Simulation summary

formula & symmetry & case & theory & remark & result \\
\hline
Ga$_5$NAs$_4$ & I$\bar{4}$m2 & - & GGA-PBEsol & without LO-TO splitting & top optical phonon 413 cm⁻¹ \\
TaTiCN & R3m & - & GGA-PBEsol & - & resistivity at 300 K 14.6 μΩ cm \\
SrOF & C2/m & - & r²SCAN & - & lowest optical phonon at the zone centre (negative if imaginary) 91.52 cm⁻¹; mean electronic relative permittivity 2.509; long-wavelength refractive index (mean over directions) 1.584 \\
CuAgSi2N2O2 & Pm & - & r²SCAN & - & energy of formation -1.36 eV per atom \\
MgHfO$_3$ & R$\bar{3}$ & - & r²SCAN & - & static permittivity 13.9 \\
AlTe & R$\bar{3}$m & under biaxial strain of +0.75% in the (0001) plane & r²SCAN+rVV10 & - & volume 31.8 Å³ per atom \\
Rb$_2$AuCl & Cmcm & - & WC & - & volume 35.3 Å³ per atom \\
CuAgCoBr4 & I-4 & - & PBEsol+SOC & - & net moment 0.43 μB per atom \\
SrCO$_3$ & R3m & -1% strain applied along the [1$\bar{1}$00] axis & MACE-MPA-0 (machine-learned potential) & - & energy relative to the unstrained cell 0.437 meV/atom; uniaxial stress, positive in tension -1.014 GPa \\
GeSi3 & R-3 & -0.5% biaxial strain in the (0001) plane & LDA & - & density of states within about 0.2 eV of the Fermi level 0.114 states/eV per atom \\
Sr2AuP & Fm-3m & - & HSE & - & computed band gap 0.92 eV \\
BaCN$_2$ & R$\bar{3}$m & - & HSE & - & computed band gap 4.04 eV \\